Calculated properties

an unsupported ultrathin film of rutile-phase TiO₂ (P42/mnm) consisting of 4 cation planes parallel to (110) (p(2×1), 1 × (3 O → 2 N) per face per 38 Å² cell) was studied in r2SCAN+rVV10 (remark: not checked against measurements), where its cation Bader charge averaged over cation layer 1 on both sides (layer 1 = outermost) equals 2.20 e and its cation Bader charge averaged over cation layer 2 on both sides (layer 1 = outermost) equals 2.33 e.

A boron dopant on a silicon site paired with an interstitial copper atom in quartz (SiO₂) (P3₂21, No. 154) (overall spin moment 1 μB when the defect charge is -1, 0 μB when it is -2, metastable arrangement when it is -1) was studied in r2SCAN (remark: it has rearranged away from the named sites; one charge is never the lowest (negative U); such barriers missed their lab check, and real ones can be far lower), where its classical electron capture barrier at charge -1 from the configuration coordinate diagram equals 0.82 eV, its Marcus barrier for conduction-band electron capture by the -1 charge state equals 0.56 eV and its activation barrier for capture of a hole at charge -2, Marcus model equals 1.94 eV.

A silicon dopant on a boron site paired with a nitrogen vacancy in BN (F4̄3m, No. 216) (charge -1, spin 1/2, about C1 symmetry, nucleus: B with 3 N at 1.54 to 1.61 Å and 1 Si at 2.02 Å, 2.7 Å from the atom with the most spin) was studied in HSE06, where its boron-11 quadrupole coupling constant (QCC) equals -2.00 MHz, its η_EFG equals 0.39, its Voronoi spin population of the atom equals 0.094 electrons, its site-projected net spin of s character (PAW sphere) equals 0.012 electrons and its PAW-sphere p spin population of the atom equals 0.047 electrons.

Within PBEsol on HSE06 geometries, antisite carbon on the silicon sublattice paired with a vanadium dopant on a silicon site in 4H-SiC (4H polytype, charge -1, spin 1, on the quasi-cubic site of Si and the quasi-cubic site of Si, about C1 symmetry, nucleus: Si with 4 C at 1.83 to 1.90 Å, 3.13 Å from the atom with the most spin) is found to have a Voronoi spin population of the atom of 0.014 electrons.

Within r2SCAN-D4//ωB97X-D3(BJ), the gas-phase protolysis MoCp2Cl2 + HCOOH → Mo(HCOO)CpCl2 + CpH (remark: the same calculation in ωB97M-V missed its lab check on activation energies) is found to have a ΔH‡ (298 K, triplet path, vs. separated reactants) of 71.9 kJ/mol.

A bismuth dopant on a boron site in cubic BAs (total spin moment of 0 μB in the +2 charge state and 1 μB in the +1 charge state) was studied in DD-r2SCAN, where its ε(+1/+2) − E_v equals 0.58 eV and its E_c − ε(+1/+2) equals 1.30 eV.

Within PBEsol, antipolar o-ZrO₂ (Pbca) with Sn substituted at 6.25% of the cation sites (epitaxial constraint: polar phase (001), biaxial strain -2%, orientation of lowest energy for this phase, 1 SQS, Zr₃₀Sn₂O₆₄) (remark: not checked against measurements) is found to have a shortest lattice parameter of the pseudocubic cell of 4.947 Å, an intermediate pseudocubic lattice parameter of 5.158 Å and a largest of the three pseudocubic cell lengths of 5.250 Å.

Within detailed balance with unit sticking on r2SCAN+rVV10//rev-vdW-DF2, the AlClF₂ adsorbate on the Al/Ru-terminated RuAl(110) facet (remark: the same calculation in rev-vdW-DF2 missed its lab check on binding energies; some starts fell apart, so it may be short-lived; the slab's lower magnetic state isn't used) is found to have a log10 k_des (s⁻¹) at 200 °C of -6.5, a log10 k_des (s⁻¹) at 300 °C of -2.5 and a log10 k_des (s⁻¹) at 400 °C of 0.3.

Within HSE06, a magnesium dopant on a hafnium site paired with an oxygen vacancy in HfZrO₄ (Pc, No. 7) (polar orthorhombic phase, Hf and Zr in alternate (001) planes, charge +1, spin 1/2, on the O site with 2 Hf and 1 Zr at a mean 2.11 Å, about C1 symmetry, nucleus: Zr with 7 O at 2.10 to 2.22 Å, 2.15 Å from the atom with the most spin) (remark: this charge is never the stable one; the isotropic part is numerically unsure by about 3 MHz; the isotropic part lacks core polarization) is found to have a ⁹¹Zr isotropic hyperfine coupling constant of 12.8 MHz.

Within r2SCAN, heavily fluorine-doped GaN (P63mc, 6.25% of the nitrogen replaced, 2.7×10²¹ dopant atoms/cm³) (neutral dopant array, unrelaxed cell (undoped r2SCAN lattice), site symmetry m, SOC off) (remark: not checked against measurements; another form is close in energy, and other methods may prefer it) is found to have a calculated average energy of the dopant-induced band in the gap above E_v of 1.39 eV, a calculated energy of the in-gap impurity band bottom with respect to the valence band edge of 0.51 eV, a calculated upper edge of the in-gap impurity band relative to the VBM of 1.80 eV, an electron occupancy of the impurity band in the bandgap of 100 %, a weight of the in-gap impurity states on the F site of 11 % and a fraction of the in-gap impurity band localized on the nearest neighbors of F of 45 %.

Within transition-state theory on r2SCAN+rVV10, a lone Al adatom on 3% biaxially compressed W(110) (remark: not checked against measurements) is found to have a k_hop per path along the easiest direction (T = 25 °C) of 1200 s⁻¹, a k_hop per path along the easiest direction (T = 100 °C) of 110000 s⁻¹, a k_hop per path along the easiest direction (T = 250 °C) of 1.8e+07 s⁻¹ and a k_hop per path along the easiest direction (T = 400 °C) of 3e+08 s⁻¹.

Within LAK on r2SCAN geometries, an O atom (neighbours Ga at 1.84 Å (which has 3 O), Zn at 1.94 Å (4 O), Ga at 2.17 Å (5 O), In at 2.28 Å (5 O); 2.93 Å from the defect) at interstitial H (charge -1; as H on metal; nearest metals Ga at 1.6 Å, Zn at 1.8 Å, Ga at 3.1 Å, In at 3.2 Å and Ga at 3.3 Å) in amorphous phase of In-Ga-Zn-O with 1:3:2 cation stoichiometry (remark: such values missed their lab check; a learned potential made the glass; usually not the lowest form at this charge) is found to have a C_Q (e²qQ/h) of ¹⁷O of -1.94 MHz and a quadrupolar asymmetry of 0.84.

Within r2SCAN, Ni at the (202̄1)[12̄10] symmetric tilt grain boundary in hcp Ru (dopant on Ru site, 1.39 dopant atoms/nm²) is found to have a smallest distance between an nickel atom and any ruthenium atom of 2.36 Å, a net atomic charge of the Ni solute from Bader analysis of -0.03 e and a solute-induced expansion normal to the boundary (relative to the clean boundary) of -0.03 Å.

the reaction 3 Hf(N(CH3)2)4(g) + SiCl4(g) → Hf2Si(s) + HfCl4(g) + 12 CH3NCH2(g) + 6 H2(g) was studied in rev-vdW-DF2 (remark: this method missed its lab check, putting depositions too far uphill), where its reaction energy without zero-point or thermal corrections equals 15.28 eV, its ΔG_rxn (200 °C, each gas at 1 bar) equals 3.12 eV, its ΔG_rxn (300 °C, each gas at 1 bar) equals 1.01 eV and its ΔG_rxn (400 °C, each gas at 1 bar) equals -1.11 eV.

Al on C's site next to interstitial C in C (Fd-3m) (charge 0, spin 1/2, about C1 symmetry, nucleus: Al with 5 C at 1.79 to 2.24 Å, part of the defect, 4.11 Å from the atom with the most spin) was studied in HSE06, where its aluminum-27 nuclear quadrupole coupling eQV_zz/h equals 26.2 MHz, its η_EFG equals 0.07, its Voronoi spin population of the atom equals 0.004 electrons, its PAW-sphere p spin population of the atom equals 0.002 electrons and its d contribution to the site's PAW-sphere spin magnetisation equals 0.001 electrons.

Be at an Ru site in a-Ru₃₇Ta₃₇N₂₆ (averaged over the different sites) was studied in PBEsol on r2SCAN geometries (remark: not checked against measurements; a learned potential made the glass; only 2 sites gave a value; sites were chosen for an easy hop of the host's atom), where its migration barrier into a neighboring Ru vacancy equals 0.82 eV.

the reaction NiCp(NO)* → Ni(Cp)* + NO* on Al-terminated Ni2Al3(10-11) was studied in r2SCAN+rVV10//rev-vdW-DF2 (remark: this method puts whole depositions too far uphill), where its ΔE_rxn (species adsorbed separately) equals -2.59 eV.

Within HSE06, a silicon monovacancy near the interface of HfO₂ with the (001) face of silicon (Si side of interface 1 (upper Si(001) face adjoining HfO₂), depth 1.7 Å, site with 4 Si neighbors) (remark: one site in one model; shallow levels aren't counted; the defect moves or rebonds away from this site; includes a wider rearrangement of the stack) is found to have a defect charge state with the Fermi level at the Si conduction band edge of 0.00 e.

Within PBEsol at r2SCAN's lattice, N on O's site next to a vacancy of La in hexagonal La2O3 (P-3m1) (charge +1, at a 4-fold site of O, C1 symmetry, local vibrational mode: the highest of 3) (remark: its lab check passed, but had no case like this) is found to have a harmonic frequency of 1043 cm⁻¹.

The band of the rock of CH3 bonded to three Mo (mixed with the torsion of CH3 bonded to three Mo; the lower in wavenumber of 2 such; one mode per cell) at the reacting site after the step AlMe2(OiPr) → AlMe(OiPr)* + Me* on pristine Mo(110) (1.1 nm² surface cell) was studied in r2SCAN+rVV10 (remark: the product may have lower forms), where its weight of the assigned motion in the band equals 44 %.

Within r2SCAN+rVV10, one Xe atom in amorphous SiBCN with 8% H (modelled as Si28B24N54C8H10) (at one cell's bottleneck, centred 1.73 Å from the nearest atom of the undisturbed glass, closest contact Xe to H 2.35 Å) (remark: not checked against measurements; the glass is a bond-switching model; bonds of the glass change; what the saddle joins is unconfirmed; a structure isn't fully relaxed; the barrier is only a lower bound for its path; one of the path's saddles is unconfirmed, so the barrier may be too low; counted from a lower form of the glass) is found to have a diffusion barrier (highest point on the lowest-barrier path through the glass, relative to the lowest-energy site) of 5.87 eV.

Within HSE06 ΔSCF on r2SCAN+rVV10 geometries, a Si atom (in Cl3Si; bonded to 3 Cl, and to O of the surface) of reacted SiCl4 (split into Cl3Si (on Hf and O) and Cl (on Hf)) on pristine (001) facet of m-HfO₂ (surface coverage 0.95 nm⁻²) (remark: not checked against measurements; the surface is metastable, as it has a lower form; includes a rearrangement of the slab; other products may be lower) is found to have a Si 2p3/2 CLS relative to Si coordinated to 4 Cl in an isolated SiCl₄ molecule of -1.07 eV.

Within ωB97M-V/SMD//B3LYP-D4 with 12 explicit outer waters and a learned potential's vibrations, the aqueous conversion of [Hf(C2H5O2)(OH)5]²⁻ (octahedral, singlet, ligand bound by 1 alcohol O, protonated at alcohol O) to [Hf(C2H4O2)(OH)4]²⁻ (octahedral, singlet, ligand bound by 2 alcohol O) (balanced by liquid water; ligand, in any protonation state: ethylene glycol) (remark: not checked against measurements; unsure by about 10 kJ/mol) is found to have a standard Gibbs energy change at 25 °C of 8.0 kJ/mol.

An O atom (bonded to 1 In, 1 Ga and 2 Zn; 2.95 Å from the defect) at an O vacancy holding two H (charge +2; as one H on metal and a hydroxyl; the missing O was bonded to 1 Ga and 3 Zn; nearest metals Ga at 1.6 Å, Zn at 2.1 Å, Zn at 2.1 Å, Zn at 2.6 Å and In at 3.4 Å) in amorphous phase of In-Ga-Zn-O with 1:3:6 cation stoichiometry was studied in HSE06 on r2SCAN geometries (remark: such values missed their lab check; a learned potential made the glass), where its C_Q (e²qQ/h) of ¹⁷O equals 3.24 MHz.

gaseous Co(CO)2(NO)(PMe3) (name: dicarbonyl(nitrosyl)(trimethylphosphine)cobalt) was studied in ωB97X-D3(BJ), where its Co–C distance (center to ligand) equals 1.818 Å, its d(Co–N) equals 1.678 Å, its d(Co–P) equals 2.206 Å, its C-Co-C bond angle equals 104 degrees, its min ∠C-Co-N equals 120 degrees and its maximum C-Co-N angle equals 121 degrees.

Within HISS, a near-interface Ga vacancy, Al₂O₃ on (0001) GaN (d = 0.8 Å into GaN, interface 1: Ga-polar GaN(0001)/Al₂O₃) (remark: one site in one model; shallow levels aren't counted; the defect moves or rebonds away from this site; includes a wider rearrangement of the stack) is found to have a most stable defect charge state with the Fermi energy at the valence-band maximum of GaN of 4 e and a stable charge state for the Fermi level at the GaN conduction band minimum of -3 e.

Within r2SCAN, an As dangling-bond defect (two Ga back bonds) in the near-interface region of the Al₂O₃/GaAs(001) stack with As-terminated GaAs (0.7 Å into the GaAs from interface 1, the upper As-terminated (001) face of GaAs against Al2O3, total charge 0, reaction: among the atoms of As-H + HF, a step that breaks As-H and F-H and forms As-As and H-H) (remark: one path at one site in one model; a more direct path may be much lower; the start was held apart, and is no minimum; a doubtful saddle; no saddle lies above both ends; only H's modes are counted; not checked against measurements) is found to have a zero-point energy correction to the forward activation energy, with hydrogen of 0.000 eV, a ΔE_ZPE‡ (forward, D) of 0.000 eV, a zero-point energy correction to the reverse barrier for hydrogen of 0.023 eV, a ΔZPE‡_rev (D) of 0.016 eV, a reaction ZPE change, products minus reactants, with ¹H of -0.023 eV and a reaction ZPE change, products minus reactants, with D of -0.016 eV.

Mg in place of Cu at a Σ5 symmetric tilt grain boundary in FCC Cu (boundary plane (210), tilt axis [001]) (uniaxial tensile strain along the GB normal at 0 K with fixed transverse dimensions, one magnesium atom per 0.14 nm² of GB, bicrystal of 30 sites, 3.6 Å wide at its narrowest, 12 Å between GBs) was studied in RPBE (remark: not checked against measurements; usually a few % past an instability), where its σ_ideal (peak normal tensile stress) equals 10.8 GPa.

P21/c Hf₀.₇₅Zr₀.₂₅O₂ with 12.5% of the cations replaced by Ga, charge-balanced by O vacancies at 3.12% site concentration (fully relaxed, single Hf₂₁Zr₇Ga₄O₆₂ SQS) was studied in r2SCAN (remark: not checked against measurements), where its mean optical dielectric constant equals 4.48.

barium-doped Hf₀.₅Zr₀.₅O₂ in the polar Pca2_1 phase, Ba on 3.12% of cation sites with compensating V_O on 1.56% of O sites (epitaxial constraint: polar phase (111), biaxial strain -1%, orientation of lowest energy for this phase, 1 SQS, Zr₁₆Hf₁₅BaO₆₃) was studied in r2SCAN+rVV10, where its effective coordination number of O equals 3.3 and its average bond length l_av of O equals 2.130 Å.

Co–I bond scission of CoI* to Co* + I* over Co(0001) was studied in r2SCAN+rVV10//rev-vdW-DF2 (remark: the same calculation in rev-vdW-DF2 missed its lab check), where its activation barrier relative to the adsorbed reactant equals 0.15 eV.

Within r2SCAN, niobium diffusion via vacancies in W₂C (P3̄1m, No. 162) (replacing tungsten, with a tungsten-site vacancy as its partner) (remark: this method missed its lab check) is found to have a Q at fixed vacancy concentration of 3.02 eV.